Computed values

Sc5Sb4Te (I4/m, #87)
functional: RPBE
adsorption energy of H by RPBE: 0.65 eV